Simulation summary

r²SCAN+rVV10 shifted to the HSE06 gap gives Tl2AgPaTe4 (space group P2/m) a nb(589 nm) of 3.60, a refractive index along a* (λ = 589 nm) of 3.75 and an index of refraction along c at a wavelength of 589 nm of 4.08.

r²SCAN+rVV10 shifted to the HSE06 gap predicts that C6H19N4O7P (space group P21) has an index of refraction at 589 nm for light polarized 24° from the c-axis of 1.54, a nb(589 nm) of 1.60 and a refractive index n at 31° from [100] (λ = 589 nm) of 1.64.

r²SCAN+rVV10 shifted to the HSE06 gap gives RbPbNpCl6 (space group P-31c) a n(E ⊥ c) at 589 nm of 1.73 and an index of refraction along c at a wavelength of 589 nm of 1.71.

r²SCAN shifted to the HSE06 gap with spin–orbit coupling predicts that lutetium iodide (space group R-3) has a n(E ⊥ c) at 589 nm of 2.21 and an index of refraction along c at a wavelength of 589 nm of 2.17.

r²SCAN+U shifted to the HSE06 gap predicts that Mn3Sn(PO4)6 (space group P1) has a refractive index for 589 nm light polarised at an angle of 56° to the b-axis of 1.47, an index of refraction at 589 nm for light polarized 25° from the c-axis of 2.27 and a refractive index n at 17° from [100] (λ = 589 nm) of 2.51.

In the lab, WO3 (P21/c) shows a refractive index of 2.5 (single crystal, 298 K, mean of principal indices, modified Chaulnes method). r²SCAN shifted to the HSE06 gap predicts that tungsten trioxide (space group P4/nmm) has a n(E ⊥ c) at 589 nm of 2.63 and an index of refraction along c at a wavelength of 589 nm of 2.27.

r²SCAN+rVV10 shifted to the HSE06 gap gives o-silicon phosphide a refractive index for 589 nm light polarised parallel to the a-axis of 3.39, a nb(589 nm) of 3.32 and an index of refraction along c at a wavelength of 589 nm of 3.16.

r²SCAN shifted to the HSE06 gap gives Zn3MoN4 (space group Pmn21) a refractive index for 589 nm light polarised parallel to the a-axis of 2.75, a nb(589 nm) of 2.75 and an index of refraction along c at a wavelength of 589 nm of 2.83.

r²SCAN+U+rVV10 shifted to the HSE06 gap predicts that TlPbMnBr5 (space group C2/c) has a refractive index at 589 nm nearly normal to the ab plane of 2.06, a refractive index n at 9° from [100] (λ = 589 nm) of 2.08 and a nb(589 nm) of 2.12.

r²SCAN shifted to the HSE06 gap predicts that Li3Nd2YSe6 (space group C2/m) has a refractive index along c* at a wavelength of 589 nm of 2.58, a refractive index for 589 nm light polarised parallel to the a-axis of 2.72 and a nb(589 nm) of 2.72.

r²SCAN+rVV10 shifted to the HSE06 gap predicts that CaYAgTe3 (space group Cmcm) has a refractive index for 589 nm light polarised parallel to the a-axis of 3.30, a nb(589 nm) of 3.46 and an index of refraction along c at a wavelength of 589 nm of 3.31.

r²SCAN+rVV10 shifted to the HSE06 gap gives Bi6SnSe10 (space group R-3m) a n(E ⊥ c) at 589 nm of 5.87 and an index of refraction along c at a wavelength of 589 nm of 4.99.

r²SCAN+rVV10 shifted to the HSE06 gap gives Rb2SrPuBr8 (space group P2/m) a refractive index n at 30° from [100] (λ = 589 nm) of 1.65, a nb(589 nm) of 1.71 and an index of refraction at 589 nm for light polarized 28° from the c-axis of 1.84.

r²SCAN shifted to the HSE06 gap predicts that LiNpSeS (space group R3m) has a n(E ⊥ c) at 589 nm of 2.59 and an index of refraction along c at a wavelength of 589 nm of 2.49.

r²SCAN shifted to the HSE06 gap gives Ca2MgIrO6 (space group P21/c) a refractive index n at 46° from [100] (λ = 589 nm) of 3.02, an index of refraction at 589 nm for light polarized 19° from the c-axis of 3.08 and a refractive index for 589 nm light polarised at an angle of 30° to the b-axis of 3.52.

r²SCAN shifted to the HSE06 gap predicts that Na2CuCl4 (space group C2/m) has an index of refraction at 589 nm for light polarized 43° from the c-axis of 1.59, a nb(589 nm) of 1.75 and a refractive index n at 44° from [100] (λ = 589 nm) of 1.77.

r²SCAN shifted to the HSE06 gap gives NpO(SO4) (space group C2/c) a nb(589 nm) of 1.66, a refractive index along a* (λ = 589 nm) of 1.67 and an index of refraction along c at a wavelength of 589 nm of 2.01.

r²SCAN shifted to the HSE06 gap gives Ca2SnRuO6 (space group P21/c) a refractive index at 589 nm nearly normal to the ab plane of 2.46, a refractive index n at 3° from [100] (λ = 589 nm) of 2.80 and a nb(589 nm) of 3.58.

r²SCAN shifted to the HSE06 gap gives AcH2F6 (space group C2/m) a nb(589 nm) of 1.44, an index of refraction at 589 nm for light polarized 12° from the c-axis of 1.45 and a refractive index n at 13° from [100] (λ = 589 nm) of 1.67.

r²SCAN+rVV10 shifted to the HSE06 gap predicts that RbKSiSe2S (space group C2/m) has a nb(589 nm) of 1.93, an index of refraction at 589 nm for light polarized 60° from the c-axis of 2.06 and a refractive index n at 26° from [100] (λ = 589 nm) of 2.12.

r²SCAN+U shifted to the HSE06 gap gives Li4NiMoO6 (space group C2) a refractive index at 589 nm nearly normal to the ab plane of 2.21, a nb(589 nm) of 2.32 and a refractive index n at 7° from [100] (λ = 589 nm) of 2.35.

r²SCAN+rVV10 shifted to the HSE06 gap gives Sr2GeS4 (space group Pnma) a refractive index for 589 nm light polarised parallel to the a-axis of 2.10, a nb(589 nm) of 2.10 and an index of refraction along c at a wavelength of 589 nm of 2.13.

r²SCAN shifted to the HSE06 gap predicts that HgZn2S3 (space group Fdd2) has a refractive index for 589 nm light polarised parallel to the a-axis of 2.77, a nb(589 nm) of 2.72 and an index of refraction along c at a wavelength of 589 nm of 2.72.

r²SCAN shifted to the HSE06 gap gives Ca2BN2F (space group Pnma) a refractive index for 589 nm light polarised parallel to the a-axis of 1.90, a nb(589 nm) of 1.81 and an index of refraction along c at a wavelength of 589 nm of 2.03.